Calculated properties

At the r²SCAN level, CoPd$_{3}$Sn$_{4}$ (space group Pm) shows a ρ of 9.38 g/cm³, a decomposition energy (negative if stable) of 45 meV per atom, an atomisation energy per atom of 4.09 eV per atom and a density of states at the Fermi level of 0.23 per eV per atom.
At the r2SCAN+rVV10 level, mercury(II) bromide iodide (space group Pmc2$_{1}$) shows a net spin moment of 0.0 μB per atom.
According to r²SCAN, HfTaMoRe3 (space group P-3m1) has a ρ of 16.60 g/cm³, a decomposition energy (negative if stable) of 162 meV per atom, an atomisation energy per atom of 7.32 eV per atom and a density of states at the Fermi level of 0.81 per eV per atom.
According to r2SCAN+rVV10, BiHgO$_{2}$I (space group Cmcm) has a net spin moment of 0.0 μB per atom.
At the HSE06 level, KLiMgAs$_{2}$ (space group I-4m2) shows a theoretical bandgap of 0.4 eV.
According to r2SCAN+D4, GeH4 (space group Imm2) has an average volume per atom of 12 Å³/atom.
According to HSE06, CsTl$_{2}$TaS$_{4}$ (space group P-42c) has a theoretical bandgap of 3.2 eV.
According to r2SCAN+rVV10, Cr$_{3}$Si$_{11}$O$_{16}$Se$_{9}$ (space group C2/m) has a shear modulus of 18 GPa and a Young's modulus of 49 GPa.
At the PBE level, NiMnF$_{6}$ (space group R-3) shows a net spin moment of 0.0 μB per atom. Experimentally, NiMnF6 (R-3) has a saturation moment per atom of 0.569 μB (LiSbF6 type, 4.2 K, magnetization vs 1/H).
According to r2SCAN+rVV10, Cs$_{8}$Fe$_{2}$O$_{3}$Se$_{4}$ (space group P-3m1) has an average volume per atom of 33 Å³/atom.
According to r²SCAN, LiPt (space group Pm-3m) has a net spin moment of 0.0 μB per atom.
At the PBE level, KB$_{2}$H$_{7}$ (space group P2$_{1}$2$_{1}$2) shows a ρ of 0.97 g/cm³, a decomposition energy (negative if stable) of 43 meV per atom and an atomisation energy per atom of 3.17 eV per atom.
At the PBE+U level, FeRhO$_{3}$ (space group P6$_{3}$/mmc) shows an average volume per atom of 11 Å³/atom.
According to r²SCAN, K$_{3}$Cu$_{6}$S$_{7}$ (space group P-4m2) has a net spin moment of 0.0 μB per atom.
At the r2SCAN+rVV10 level, Rb$_{4}$Cu$_{4}$Br$_{7}$Cl$_{4}$ (space group P4/mmm) (NM calculation) shows a ρ of 4.25 g/cm³, an atomisation energy per atom of 3.08 eV per atom and a density of states at the Fermi level of 0.318 per eV per atom.
According to r2SCAN+U, IrVF$_{6}$ (space group R-3) has a ρ of 6.06 g/cm³.